First-principles data

Formula, Symmetry, Method, Result
F6 Fe2 Mg1, C2/m, PBE, enthalpy of formation -2.44 eV atom⁻¹
phosphorus oxynitride, I212121, PBE, average volume per atom 13.0 Å³/atom